* orthorhombic PdSi [Pnma], isolated 0.69 nm thick (010) slab, thickness of 4 atomic planes: DFT-r2SCAN (remark: not checked against measurements) excess energy over the bulk crystal (0 K) 0.386 eV/atom, excess energy per nominal surface area (0 K) 1.44 J/m²